Simulation summary

crystal  symmetry  observed  method  energy of formation [eV/atom]
LaNbO4  I41/amd  -  PBE  -3.1
NaLi2AlH6  P21/c  -  r2SCAN  -0.3
triclinic Sn2Mo3F13  P-1  -  PBE  -2.2
VWF6  R-3  -  r2SCAN  -2.8
tetragonal Fr2TaOF5  I4mm  -  r2SCAN+rVV10  -3.3
monoclinic Mn4SiO4(TeO3)Br2  P21/m  -  r2SCAN+U+rVV10  -2.0
ScRhAs  F-43m  -  r2SCAN  -1.0
orthorhombic ordered NiSn0.2Si0.8  Cmc21  -  PBEsol  -0.5
monoclinic NiFeO(PO4)  C2/c  -  r2SCAN  -1.9
monoclinic Cs5AuSe2  Cm  -  HSE06  -0.9
triclinic (C12H8Cl)Cl  P-1  -  r2SCAN+D4  0.0
tetragonal Ba2ReO4  I4/mmm  -  r2SCAN  -2.5
orthorhombic Sc4Be5Si3  Pmm2  -  PBE  -0.5
CaLu2Te4  P2/c  -  r2SCAN+rVV10  -1.6
PbCuO(OH)5  P1  -  r2SCAN+rVV10  -0.9
LiH2PO4·H2O  P1  -  r2SCAN+D4  -1.7
tetragonal Ba4AsF11  I4  -  HSE06  -3.5
orthorhombic Mo3O5F  Pmn21  -  PBE  -1.9
tetragonal BaHCl (barium hydride chloride)  P4/nmm  -  HSE06  -1.7
tetragonal Mg4Sb2S  I-4m2  -  r2SCAN  -0.8
cubic Cd3In2Si3O12  Ia-3d  -  HSE06  -2.1
cubic La4P3  I-43d  -  PBEsol  -1.4
Cs2CuInBr6  Fm-3m  -  HSEsol  -1.3
hexagonal LaB2N3  P-62m  -  r2SCAN  -1.5
orthorhombic LuHS2  Cmc21  -  r2SCAN+rVV10  -1.5
monoclinic Pb(SeO3)2  P21/c  -  r2SCAN  -0.8
orthorhombic LiScSe2  Cmme  -  r2SCAN+rVV10  -1.8
monoclinic LiAlH4 (lithium aluminium hydride)  Cc  LiAlH4 (P21/c): formation enthalpy -116.3 kJ/mol (298.15 K)  r2SCAN  -0.2
orthorhombic CuCrSnSe4  Imma  -  r2SCAN+rVV10  -0.6
hexagonal CsPdF3  P63/mmc  -  r2SCAN  -2.1
rhombohedral CrSn2TaO6  R3  -  r2SCAN+rVV10  -2.3
orthorhombic LaH2 (lanthanum dihydride)  Pnma  LaH2 (Fm-3m): formation enthalpy -48.3 kcal/mol (298 K)  PBE  -0.5